Computed values

formula, system, functional, remark, E_ads before reaction (negative = bound) [eV], reaction energy with reactants and products at infinite separation [eV], reaction energy from separated reactants to separated products at the most favorable site found [eV], pre-desorption reaction energy E_rxn (vs. separated reactants) [eV], desorption energy of the gas-phase product [eV]
α-cristobalite SiO2(101) slab with 4.9 single Si–OH groups per square nanometer of surface, "reaction O-Al(OiPr)2* + H2O → O-Al(OH)(OiPr)* + iPrOH (co-reactant's ligand exchange; following O-H* + Al(OiPr)3 → O-Al(OiPr)2* + iPrOH; the grafted Al is bonded to one O and one OH of the surface), calculated in a cell of 1.63 square nanometers", rev-vdW-DF2//r²SCAN+rVV10, not checked against measurements, -1.04, 1.06, 0.14, -0.83, 1.90